First-principles data

Crystal	Case	Theory	Remark	Defect level (+1/0) above E_V of silicon [eV]
H interstitial near the SiO2–Si(001) interface	z = 2.7 Å into a-SiO2 (z = 0 at interface 1), nearest bonded atoms 1 O at q = +1 and 1 Si at q = -1	TASK	one site in one model; one charge is only metastable; its depth differs with its charge; the same calculation in HSE06 missed its lab check	1.11